Computed values

* Cl on O's site in a stack of amorphous HfO2 between TiN(001) electrodes, 8.5 Å from the electrode's outer plane at interface 1, in the amorphous HfO2, at a site bonded to 3 Hf, 8.6×10¹³ per cm²: r²SCAN (remark: one site in one model; includes a wider rearrangement of the stack; not checked against measurements) defect formation energy at the electrode Fermi level, referenced to Cl2 and O2 molecules 4.77 eV